First-principles data

1. Co + Mo system (two neutral atoms in free space), different orbitals for different spins, lowest state found: scalar-relativistic r²SCAN net number of unpaired electrons at 0.6 Å 5, net number of unpaired electrons at 0.7 Å 3, net number of unpaired electrons at 0.8 Å 3, net number of unpaired electrons at 0.9 Å 3, net number of unpaired electrons at 1 Å 3, net number of unpaired electrons at 1.1 Å 3
2. gaseous HfF(NMe2)2, name: bis(dimethylamido)fluorohafnium: B2GP-PLYP-D3(BJ)//ωB97X-D3(BJ) (remark: not checked against measurements) first vertical ionization energy 6.09 eV, AIE 5.92 eV, EA_v 0.38 eV, adiabatic electron affinity 0.40 eV, first VDE of the corresponding monoanion 0.52 eV
3. ordered Hf0.5Zr0.5O2 (space group Cmmm), F_O, occupying the 4g lattice site, which has 1 hafnium and 2 zirconium nearest neighbours at 2.10 Å on average: HSE06 hybrid DFT (remark: a lower state may be missing; a charge may not be stable; the carriers may be the host's own; a further charge may be stable; this method missed its lab check) lowest charge state that is stable -1 e
4. surface decomposition of Al(C2H5)2Cl* to Al(C2H5)2* + Cl* on the Al termination of θ-CuAl2(001): rev-vdW-DF2 d_TS(Al-Cl), breaking bond 2.98 Å, ν_imag of the transition state (magnitude, slab frozen) 65 cm⁻¹, net adsorbate charge at the transition state from Bader analysis -0.93 e, zero-point energy correction to the forward activation energy -0.02 eV
5. hydroxylated m-HfO2(-111) slab with 2.3 singly coordinated and 2.3 bridge-bonded OH groups per nm² of surface, surface O atom (bonded to 2 H and Hf; donating an H bond to O; 0.1 Å above the adsorbate-free surface's top heavy atom) beside intact adsorbed HfBr4, 0.76 nm⁻² coverage: r²SCAN+rVV10 (remark: at best metastable, as a reacted form is lower; a bond of the surface opens) min. O-H bond distance 0.96 Å, max. O-H bond distance 0.99 Å, O-Hf bond distance 2.26 Å, length of the hydrogen bond donated to oxygen, measured between H and the acceptor 1.75 Å
6. ruthenium vacancy defect at the (111)-oriented surface of CsCl-type RuAl terminated by aluminum atoms, ideal bulk truncation, energetically most favorable termination: r²SCAN + transition-state theory with r²SCAN vibrations (remark: this method missed its lab check on pure metals' adatoms; this ideal face wouldn't be stable in equilibrium; uses lower magnetic states in which it wasn't relaxed) log10 of the surface-defect hopping diffusivity in cm²/s at 300 °C -20.3
7. diamond cubic Si (space group Fd-3m), Ga on Si's site next to Pt on Si's site, net spin 1 μB at charge 0 and 0 μB at charge -1: r2SCAN meta-GGA (remark: the spin is unsure; such values missed their lab check) reorganisation energy λ for q = 0, starting at the q = -1 equilibrium geometry 0.15 eV, mean number of phonons emitted (Huang–Rhys factor) on relaxing in charge state 0 from the charge -1 geometry 11, effective mode energy in charge state 0, one-dimensional 0/-1 configuration coordinate 13 meV, reorganisation energy λ for q = -1, starting at the q = 0 equilibrium geometry 0.14 eV, mean number of phonons emitted (Huang–Rhys factor) on relaxing in charge state -1 from the charge 0 geometry 11, effective mode energy in charge state -1, one-dimensional 0/-1 configuration coordinate 13 meV
8. reactant complex of the gas-phase abstraction Cu(iPr-amd) + H → Cu(CH3CH(CH3)NC(CH3)NC(CH3)CH3) + H2, doublet; iPr-amd: N,N'-diisopropylacetamidinate: PW6B95-D3(BJ)//ωB97X-D3(BJ) (remark: not checked against measurements) ΔH_298 with respect to the isolated reactants -186.6 kJ mol⁻¹
9. product complex of the gas-phase silylation MoO2(acac)2 + Si2H6 → MoO2(SiH3)(acac) + SiH3OC(CH3)(CHC(CH3)(O)), singlet; acac: acetylacetonate: ωB97X-D3(BJ) ΔS(298 K, 1 bar) relative to separated reactants -152.1 J/(mol K), net charge of the first reactant fragment from Hirshfeld population analysis 0.03 e
10. TiRe (space group Pm-3m): r²SCAN + Boltzmann transport (remark: this method missed its lab check) electron mean free path at 295 K, ρλ/ρ_ph 9.56 nm, current-weighted electron MFP at 295 K 10.7 nm
11. dried amorphous SiO2, with strained, exposed Si and 1.4 free OH per nm², Zr atom (in C9H24N3Zr; bonded to 3 N, and to 3 O of the surface) of reacted Zr(NEtMe)4 (split into C9H24N3Zr (on O and Si) and C3H8N (on Si)), coverage 0.69 per nm²: HSE06 ΔSCF on r²SCAN+rVV10 geometries (remark: not checked against measurements; one small patch, and a learned potential made the glass; the surface is metastable, as it has a lower form; other products may be lower; less sure for a transition metal in a compound) core-level Zr 3d5/2 binding-energy shift (relative to Zr bonded to 4 N in gaseous Zr(NEtMe)4) 1.05 eV
12. C15 Al2Ca (space group Fd-3m): GGA-PBEsol (remark: not checked against measurements) A_FS (sum of spin-up and spin-down) 26.9 Å⁻², average Fermi velocity 8.01 ×10⁵ m/s, density of states at the Fermi level 0.449 states/(eV atom)
13. gas-phase ion-pair formation e⁻ + SiMe3(NCO) → SiMe2(NCO)⁺ + CH3⁻ + e⁻: B2GP-PLYP-D3(BJ)//ωB97X-D3(BJ) (remark: not checked against measurements) thermodynamic energy threshold E_thr at 0 K 10.42 eV
14. a-Si3N4 slab terminated by NH2 (4.3 nm⁻²) and NH (4.3 nm⁻²), reaction WF6 → WF5* + F* at a full inhibitor layer of acetylacetone (enol) (bound by Hacac + NH2* → C5H7O2* + NH3; 3.4 per nm²), 1.16 nm² supercell, gas pressure 10 Pa: transition-state theory on rev-vdW-DF2//r²SCAN+rVV10 (remark: not checked against measurements; from a constrained structure, not a true saddle; its edge-sharing tetrahedra may be unusually reactive; its electronic state is in doubt; one patch of a glass that a learned potential made; the product can fall back, so it assumes a further step that takes 1 s; the slab has a lower form; with estimated vibrations) log10 of the net rate per site in s⁻¹ at 250 °C, ignoring competing reactions -17.9, log10 of the net rate per site in s⁻¹ at 400 °C, ignoring competing reactions -16.7, log10 of the net rate per site in s⁻¹ at 550 °C, ignoring competing reactions -15.8
15. shorted ferroelectric capacitor of (001)-oriented Hf0.5Zr0.5O2 (space group Pca2_1) with VO2-terminated SrVO3(001) electrodes, 8 cation planes thick, ordered alloy, cubic perovskite SrVO3 strained to fit the film, abrupt single-domain model, polarization counted from cubic fluorite: spin-polarized r²SCAN+rVV10 on geometries relaxed without spin (remark: the same calculation in r2SCAN+rVV10 missed its lab check; the electrode is strained by up to 6.8%; an electrode reconstructed; sensitive to spin; includes any change in the interface's bonding) n-type Schottky barrier for P away from the electrode relative to P toward it -0.34 eV
16. (111) SrTiO3/CaZrO3 perovskite SL, layers alternately 1 and 1 cation planes thick, stress-free, Pc space group: r²SCAN+rVV10 (remark: not checked against measurements) mean bond distance around Ti 1.966 Å, smallest nearest-neighbor distance around Ti 1.949 Å, effective coordination number (ECN) of titanium 6, maximum displacement of titanium atoms from their ideal sites 0.02 Å, maximum displacement of oxygen atoms from their ideal sites 0.52 Å